Formula; System; Functional; Remark; Surface formation energy (mean of both faces, relative to the equally strained crystal) [J m-2]; E_rel (ref. bulk m-phase, P21/c, at zero strain) [meV per cation]; Energy of the equally strained parent crystal relative to the unstrained bulk monoclinic (P21/c) phase [meV per cation]; Absolute electrostatic potential energy difference between the vacuum regions on either side of the slab [eV]
free-standing (211) slab of antipolar orthorhombic (Pbca) Hf0.5Zr0.5O2 with 5 cation layers; (hkl) in the 10.0 × 5.2 × 5.1 Å cell setting, Hf/Zr ordered in alternate planes, in-plane εxx = εyy = -1.5%, no adsorbates; PBEsol on r2SCAN+rVV10 geometries; not checked against measurements; 1.17; 376.0; 57.6; 0.05